Computed values

With r²SCAN, we obtain for Pt3Ge2 in Cmcm an average DOS within approximately ±0.4 eV of the Fermi level of 0.358 states/eV per atom. With GGA-PBEsol, we obtain for the (1 0 0) face of W2Mo3 in C2/m (19.2 Å film) an average distance from each atom to its closest neighbor of 2.646 Å, a slab thickness between the outermost nuclei of 17.61 Å and a minimum atomic pair distance r_min of 2.507 Å. With PET-MAD-S 1.6 (machine-learned potential), we obtain for the (1 1 0) face of rock salt magnesium selenide in Fm-3m (9.7 Å film) a surface energy γ of 0.9 J/m². Calculations on a neutral Mo vacancy (site 3 of 3) in WMo3STe7 in P3m1 (36-atom cell) with GGA-PBE yield a net spin magnetization integrated over the cell of 0.000 μ_B and a max. atomic spin moment ms of 0.000 μ_B. With r²SCAN, we obtain for SiGe4C7 in Cm a ΔHf of 0.8 eV atom⁻¹. With PBE+D3(BJ), we obtain for a neutral Sn vacancy (site 2 of 2) in PbSn3O8 in Cmmm (24-atom cell) a computed largest energy gap near the Fermi level of 0.228 eV and a computed HOMO-LUMO energy gap ΔEHL of 0.000 eV. With MACE-MPA-0 (machine-learned potential), we obtain for CoPtSi2 in Pmn21 a mean atomic volume of 14 A^3/atom. With GGA-PBE, we obtain for a neutral Si vacancy (site 3 of 5) in Ti8Si7Ge in P2/m (32-atom cell) a mean radial displacement of the defect's first coordination shell (positive outward) of -0.019 Å and a maximum host-atom displacement of 0.071 Å. Calculations on the (0 0 1) face of Ru2Rh in Cmcm (8.5 Å film) with optB88-vdW (remark: doubtful: it includes the strain energy of another functional's geometry) yield a surface energy γ of 2.7 J/m². Calculations on a (110) thin film of aluminum antimonide (about 9 Å thick) with r²SCAN yield a conduction band minimum below the vacuum level of 4.1 eV. With r²SCAN+rVV10, we obtain for Sn2Pb5GeTe2Se6 in Cm (remark: doubtful: it includes the strain energy of another functional's geometry) an enthalpy of mixing ΔH_mix from the Pm end members SnGe3TeSe3 and SnPb3TeSe3 of 13.78 meV atom⁻¹. With PET-OMat-S (machine-learned potential), we obtain for ScIn2Al2GaN6 in Cm a bulk modulus B0 of 149 GPa. Measurements on WN (phase not stated) find a work function of 5 eV (capacitor top electrode material). Calculations on the (11-20) surface of delta-WN in P-6m2 (7.1 Å film) with GGA-PBE yield a workfunction of 4.6 eV. With PET-OMAD-S (machine-learned potential), we obtain for an Al dopant on a Pb site in Pb2SSe in R-3m (1 in 14) a substitution energy of -0.3 eV. In the lab, Ti (P63/mmc) shows a mean surface energy of 1.7 J/m². Calculations on the (11-20) face of alpha-titanium in P63/mmc (10.3 Å film) with LDA (remark: doubtful: it includes the strain energy of another functional's geometry) yield a surface energy γ of 2.2 J/m². Experimentally, TaP (tetragonal, I41md) has a density of 11.15 g/cm³ (theoretical density). Calculations on tantalum phosphide in P-6m2 with GGA-PBEsol yield a cell length a of 3.285 Å, a lattice constant c of 3.317 Å, a mass density of 11.36 g/cm3, an average distance from each atom to its closest neighbor of 2.519 Å and a minimum atomic pair distance r_min of 2.519 Å. With GGA-PBE, we obtain for a Sn dopant on a Ga site (site 3 of 5) in Ga5AlP6 in P3m1 (20% Sn) (remark: doubtful: the moment doesn't fit the electron count, so bands are partly filled on this k-mesh) a computed largest energy gap near the Fermi level of 0.372 eV and a computed HOMO-LUMO energy gap ΔEHL of 0.000 eV. Calculations on the (1 1 0) face of SnPbS2 in P4/mmm (5.9 Å film) with HSE06 yield a computed lowest direct bandgap of 2.008 eV. Calculations on the (0 0 1) face of Ta3Ge4Si2 in C222 (13.3 Å film) with GGA-PBE (remark: doubtful: it includes the strain energy of another functional's geometry) yield a surface energy γ of 1.7 J/m². With PBE+D3(BJ), we obtain for a 2D sheet of W2Se3Te in P21/m (1 layer) a computed band gap Eg of 1.5 eV. Calculations on WVO4 in Cmmm with GGA-PBE yield an average DOS within approximately ±0.2 eV of the Fermi level of 0.559 states/eV per atom. With r²SCAN, we obtain for neutral interstitial O in hcp ruthenium metal (36-atom cell) an average DOS within approximately ±0.4 eV of the Fermi level of 0.808 states/eV per atom. With GGA-PBE, we obtain for TaW in Cmmm a ΔHf of -0.1 eV atom⁻¹. With PET-OMAD-S (machine-learned potential), we obtain for Cu2ScInW4O16 in C2 a polycrystalline shear wave velocity of 2.527 km s⁻¹ and a Debye temperature derived from elastic moduli of 375.3 K.